First-principles data

When the (100) surface of PdNiGeSi (Pmn21) (5.0 Å film) is calculated with r2SCAN meta-GGA, the density of states within about 0.2 eV of the Fermi level is 0.365 states/eV per atom.

When the (11-20) surface of rhombohedral dicalcium nitride (Ca2N) (R-3m) (3.6 Å film) is calculated with r2SCAN meta-GGA, the density of states within about 0.2 eV of the Fermi level is 0.347 states/eV per atom.

When rhombohedral Al3Cu4 (R-3m) is calculated with DFT (PBE), the density of states within about 0.2 eV of the Fermi level is 0.307 states/eV per atom.

We ran DFT (PBE) on tetragonal NbTiO4(1 0 0) surface (I-4m2) (3.9 Å film) and found that its density of states within about 0.2 eV of the Fermi level is 0.434 states/eV per atom and its largest spin moment on one atom is 0.000 μB.

We ran DFT (PBEsol) on orthorhombic Nb3Zr(0 1 0) surface (Cmmm) (4.8 Å film) and found that its density of states within about 0.2 eV of the Fermi level is 1.486 states/eV per atom.

When TiNbGe2 (Cmmm) is calculated with WC, the density of states within about 0.2 eV of the Fermi level is 0.587 states/eV per atom.

When orthorhombic ZrHfN(1 0 0) surface (Cmmm) (7.5 Å film) is calculated with DFT (PBEsol), the density of states within about 0.2 eV of the Fermi level is 0.733 states/eV per atom.

When tetragonal Ru3NbTa2(1 1 0) surface (P4/mmm) (8.6 Å film) is calculated with DFT (PBEsol), the density of states within about 0.2 eV of the Fermi level is 0.620 states/eV per atom.

When hexagonal SnMn3(0001) surface (P63/mmc) (6.4 Å film) is calculated with vdW-DF-C09, the density of states within about 0.2 eV of the Fermi level is 1.409 states/eV per atom, the spin polarisation near the Fermi level is 4.84 % and the largest spin moment on one atom is 2.390 μB.

We ran DFT (PBE) on orthorhombic ordered RuGe0.5Si0.5(1 0 0) surface (Pmn21) (8.9 Å film) and found that its density of states within about 0.2 eV of the Fermi level is 0.818 states/eV per atom.

When the (100) surface of Pt2GeSi (Pmn21) (7.3 Å film) is calculated with DFT (PBEsol), the density of states within about 0.2 eV of the Fermi level is 0.432 states/eV per atom.

When the (001) surface of PdAu4 (C2/m) (18.0 Å film) is calculated with DFT (PBEsol), the density of states within about 0.2 eV of the Fermi level is 0.348 states/eV per atom.

When orthorhombic Sn8CuAu(1 0 0) surface (C222) (9.7 Å film) is calculated with r2SCAN meta-GGA, the density of states within about 0.2 eV of the Fermi level is 0.449 states/eV per atom.

We ran optB88-vdW on a 2D slab of orthorhombic tungsten ditelluride (WTe2) (Pmn21) (1 layer) and found that its density of states within about 0.2 eV of the Fermi level is 0.163 states/eV per atom.

When a 2D slab of alpha-titanium trichloride (2 layers) is calculated with PBE+D3(BJ), the density of states within about 0.2 eV of the Fermi level is 0.675 states/eV per atom, the spin polarisation near the Fermi level is 99.99 % and the largest spin moment on one atom is 0.759 μB.

We ran RPBE on a (100) slab of TaAsP (about 12 Å thick (on the ordered crystal's own axes), with Si for the outermost As) (remark: doubtful: the average over energy may be far from the value at the Fermi level itself, and can even change the other way) and found that its density of states within about 0.2 eV of the Fermi level is 0.353 states/eV per atom.

We ran PW91 on the (110) surface of L10 MnGa (P4/mmm) (5.6 Å film) and found that its density of states within about 0.2 eV of the Fermi level is 0.805 states/eV per atom, its spin polarisation near the Fermi level is 0.17 % and its largest spin moment on one atom is 2.647 μB.

When orthorhombic ordered PdSn0.5Ge0.5(1 0 0) surface (Pmn21) (3.6 Å film) is calculated with r2SCAN+rVV10 (remark: doubtful), the density of states within about 0.2 eV of the Fermi level is 0.740 states/eV per atom.

We ran DFT-LDA on a 2D slab of trigonal PTaC2 (P3m1) (1 layer) and found that its density of states within about 0.2 eV of the Fermi level is 0.268 states/eV per atom.

When B20 manganese monosilicide(0 0 1) surface (4.5 Å film) is calculated with DFT (PBEsol), the density of states within about 0.2 eV of the Fermi level is 0.643 states/eV per atom, the spin polarisation near the Fermi level is -25.86 % and the largest spin moment on one atom is 2.740 μB.

When a 2D slab of monoclinic Hf2S2SeTe (Pm) (1 layer) is calculated with DFT-LDA (remark: doubtful), the density of states within about 0.2 eV of the Fermi level is 0.121 states/eV per atom.

We ran DFT (PBEsol) on orthorhombic NiCoSi(0 1 0) surface (Pnma) (3.6 Å film) and found that its density of states within about 0.2 eV of the Fermi level is 1.433 states/eV per atom.

We ran DFT (PBE) on the (100) surface of TiSi (Cmmm) (7.3 Å film) and found that its density of states within about 0.2 eV of the Fermi level is 0.724 states/eV per atom.

We ran DFT (PBEsol) on rhombohedral Sn2LiAs2 (R-3m) and found that its density of states within about 0.2 eV of the Fermi level is 0.302 states/eV per atom.